{"formula": "Ti(N(CH3)2)2Cl adsorbed on Si-terminated C54-TiSi2(111)", "xc": "r²SCAN+rVV10//rev-vdW-DF2", "remark": "the same calculation in rev-vdW-DF2 missed its lab check; some starts fell apart, so it may be short-lived", "formation energy with Ti(s), CH4(g), NH3(g), HCl(g) and H2(g) as reference species [eV]": 0.07}
{"formula": "Al(CH3)I on Al-terminated Al3Ti(110)", "xc": "r²SCAN+rVV10//rev-vdW-DF2", "remark": "the same calculation in rev-vdW-DF2 missed its lab check", "formation energy ΔE_f with respect to solid aluminum and gaseous CH4, HI and H2 [eV]": -1.75}
{"formula": "SiBr_ads on molybdenum (110)", "xc": "optB88-vdW//rev-vdW-DF2", "remark": "the same calculation in rev-vdW-DF2 missed its lab check", "ΔE_f (vs. SiH4(g), HBr(g), H2(g)) [eV]": -2.44}
{"formula": "AlHI adsorbed on Al/Co-terminated CoAl(110)", "xc": "r²SCAN+rVV10//rev-vdW-DF2", "remark": "the same calculation in rev-vdW-DF2 missed its lab check; some starts fell apart, so it may be short-lived; the slab's lower magnetic state isn't used", "formation energy using bulk aluminum and the gas-phase HI molecule as references [eV]": -3.47}